Computed values

We ran r2SCAN+D3(BJ) on monoclinic zinc molybdate (space group P21/c) ((001)-plane biaxial strain: -1%) and found that its mean electronic relative permittivity is 2.323 and its long-wavelength refractive index (mean over directions) is 1.524.
We ran r2SCAN+D3(BJ)-ATM on scheelite-type lutetium orthovanadate (space group I41/a) (+1% biaxial (110) strain at constant perpendicular cell length) and found that its mean electronic relative permittivity is 4.787 and its long-wavelength refractive index (mean over directions) is 2.188.